Computed values

According to DFT (r2SCAN), a neutral Mo vacancy defect in Pd4Mo (space group I4/m, #87) (cell size N_atoms = 30) has a mean outward relaxation of the nearest neighbours around the defect of 0.010 Å and a maximum atomic displacement in the host lattice of 0.036 Å.
According to DFT (r2SCAN), neutral antisite P on the Sb sublattice in ordered Ga0.5Al0.5P0.5Sb0.5 (space group P2/m, #10) (cell size N_atoms = 32) has a mean outward relaxation of the nearest neighbours around the defect of -0.215 Å and a maximum atomic displacement in the host lattice of 0.261 Å.
At the DFT (r2SCAN) level, a neutral Zr vacancy defect (next to 12 Co and 4 Zr) in ZnCo8Zr3 (space group Cm, #8) (cell size N_atoms = 36) shows a mean outward relaxation of the nearest neighbours around the defect of -0.054 Å and a maximum atomic displacement in the host lattice of 0.427 Å.
At the DFT (r2SCAN) level, a neutral Cd-on-Te antisite (next to 6 Pb) in Pb2CdSeTe2 (space group P3m1) (24-atom cell) shows a mean outward relaxation of the nearest neighbours around the defect of -0.014 Å and a maximum atomic displacement in the host lattice of 0.135 Å.